Computed values

- In2Ga2B4AsP7 in P1, P1 order with 17% unlike pairs: PBEsol0 (remark: doubtful: it includes the strain energy of another functional's geometry) energy relative to the P1 order with 32% unlike pairs 5.115 meV/atom